At the ωB97M-V//r²SCAN+rVV10 level, Sn(NEtMe)4 adsorbed on α-cristobalite SiO2(101) with 4.9 single silanols per nm² (coverage 0.61 per nm², intact) (remark: the same calculation in r2SCAN+rVV10 missed its lab check) shows an adsorption energy (negative if bound) of -1.44 eV.

According to rev-vdW-DF2//r²SCAN+rVV10, adsorption system of SF₆ on hydroxylated Al₂O₃(0001) (α phase), 15.3 bridging OH nm^-2 (coverage 0.73 per nm², intact) (remark: not checked against measurements) has an adsorption energy (negative if bound) of -0.20 eV.

At the RPA@PBEsol//r²SCAN+rVV10 level, SiH₄ adsorbed on the clean m-HfO₂(1̄11) surface (coverage 0.76 per nm², intact) (remark: not checked against measurements; at best metastable, as a reacted form is lower in r2SCAN+rVV10) shows an adsorption energy (negative if bound) of -0.53 eV.

According to RPBE-D3//r²SCAN+rVV10, HNMe2 adsorbed on Si(100)-(2×1), with one H on each dimer atom (coverage 0.85 per nm², intact) (remark: not checked against measurements) has an adsorption energy (negative if bound) of -0.29 eV.